Compound & Symmetry & Method & Remark & E$_{mix}$ (ref. HfTiO$_4$ and ZrTiO$_4$, both Pmmm) [meV atom⁻¹] \\
\hline
HfZrTi$_2$O$_8$ & Pmmm, #47 & SevenNet-0 (machine-learned potential) & doubtful: the cell and its end members may not have kept one structure & 0.679 \\